formula, space group, method, result
Al₅Ba₂Ca₃In, P-6m2, DFT (r2SCAN), bulk modulus 37 GPa
Ca₂Pd₃Zn, R-3m, DFT (r2SCAN), unscreened plasma energy of free electrons 4.36 eV; least unscreened plasma energy over polarisations 3.96 eV; lowest plasmon 9.10 eV; plasmonic quality −ε1/ε2 at 633 nm 0.56; sunlight absorbed by an opaque piece 37 %; daylight through a 10 nm film 33 %
Na₂S₆Ti₂U, C2/m, DFT (r2SCAN), net moment 0.36 μB/atom
C₁₃H₈Cl₄N₂, P-1, r²SCAN+rVV10, "electrons per atom (filled shells, Cl 3p) 5.1; band centre from the valence band top (filled shells, Cl 3p) -3.54 eV"
C₂HfNb₂, Immm, DFT (r2SCAN), field gradient Vzz (Hf) 34.1 ×10²¹ V/m²; field gradient's asymmetry (Hf) 0.07; quadrupole coupling size (Hf) 2782 MHz; highest NQR line (Hf) 596 MHz; field gradient Vzz (Nb) -11.4 ×10²¹ V/m²; field gradient's asymmetry (Nb) 0.37
La6YIn2, C2/m, DFT (r2SCAN), resistivity times mean free path along worst axis 30.5 ×10⁻¹⁶ Ω m²
La2YPt4Ga3, P-4m2, DFT (r2SCAN), volume 20.9 Å³/atom
LiO₃RbTi, Cmcm, r²SCAN shifted to the HSE06 gap, refractive index at 589 nm (along a) 1.84; refractive index at 589 nm (along b) 1.94; refractive index at 589 nm (along c) 1.92